nitratine (NaNO3) (R-3c) (+1.5% biaxial strain in the (0001) plane) was studied in DFT (PBEsol), where its strain perpendicular to the (0001) plane equals -1.672 %.